Simulation summary

[transition-state theory on r2SCAN+rVV10 (no better than guessing on published processes)] pair of bare Cu(111) and, as its reference, amorphous SiO2 with 4.1 OH/nm², initial uptake of tetrakis(tert-butoxo)hafnium after the inhibitor bis(dimethylamino)dimethylsilane (100 Pa; a full layer wherever it stays), precursor pressure at the surface 10 Pa (remark: this method missed its lab check on sticking probabilities; first steps on ideal surfaces, not a film's selectivity; one patch of a glass that a learned potential made; the limits are for a further step that takes 1 s or no time; the slab has a lower form; this approach missed its lab check on selectivity; uptake on SiO2 may be too high): lower limit of log10 of the uptake rate on Cu(111) over that on SiO2 (350 °C) = 11.7, upper limit of log10 of the uptake rate on Cu(111) over that on SiO2 (350 °C) = 15.4